Computed values

We ran PBEsol on the step edge parallel to [1-10] between (110) terraces of cubic iridium (Ir) (Fm-3m) (obtained from the unreconstructed stepped (5 5 -1) surface with single-layer steps and 9.6 Å terraces) (remark: rough, as it depends on the slab's thickness; such dipoles came out smaller than the few measured ones) and found that its step dipole moment per period (positive if it lowers the work function) is -0.055 D.
When N replacing O near the interface of SiO2 on the polar Al0.25Ga0.75N surfaces (d = 2.1 Å into a-SiO2 from interface 2 (Al0.25Ga0.75N N face (000-1) / SiO2), site bonded to 1×Ga + 1×Si) is calculated with HISS (remark: one site in one model; shallow levels aren't counted), the stable charge with the Fermi level at the VBM of Al0.25Ga0.75N is 2 e and the stable charge with the Fermi level at the CBM of Al0.25Ga0.75N is -1 e.